{"formula": "InAlO3", "sg": "Pnma, No. 62", "xc": "HSE", "magnetic moment [μB per atom]": 0.00}
{"formula": "IrPdSn2", "sg": "P-3m1, No. 164", "xc": "r²SCAN+rVV10", "magnetic moment [μB per atom]": 0.00}
{"formula": "Li2Sr2AgAsTe2", "sg": "P63/mmc, No. 194", "xc": "r²SCAN+rVV10", "magnetic moment [μB per atom]": 0.00}
{"formula": "Li16Ni4CrO4(PO4)7", "sg": "P1, No. 1", "xc": "r²SCAN+U", "remark": "the magnetic order is undecided", "magnetic moment [μB per atom]": 0.05}